compound	space group	system	functional	result	experiment
Zn$_{2}$SeTe	No. 160	+0.5% equibiaxial strain in (0001)	GGA-PBEsol	lattice constant a 4.166 Å; c lattice constant 20.22 Å; density 5.530 g/cm3; average nearest-neighbor distance ⟨d$_{NN}$⟩ 2.494 Å; shortest Te–X distance (X in the first shell) 2.587 Å; maximum first-shell Te–neighbour separation r$_{max}$ 2.626 Å	-
TiHfO$_{4}$	No. 31	+0.75% equibiaxial strain in (001)	GGA-PBEsol	lattice constant a 3.911 Å; unit cell dimension b 6.255 Å; c lattice constant 9.113 Å; density 4.325 g/cm3; average nearest-neighbor distance ⟨d$_{NN}$⟩ 1.884 Å; shortest Ti–X distance (X in the first shell) 1.791 Å	unstrained TiHfO4 (Pbcn): density = 7.21 g/cm³